DFT results

Q: What does r2SCAN+rVV10 give for the reaction O-SiMe3* + Si2Cl6 → O-Si(SiCl3)Cl2* + SiMe3Cl (inhibitor's displacement; following O-H* + SiMe3(NMe2) → O-SiMe3* + HNMe2; the grafted Si is bonded to one O of the surface; SiCl3 = trichlorosilyl) on silanol-terminated SiO2(101) in the α-cristobalite structure, αOH = 4.9 OH/nm² (single silanols only) (periodic surface cell, 1.63 nm²)?
A: The d_Si-O (new bond, final state) is 1.61 Å.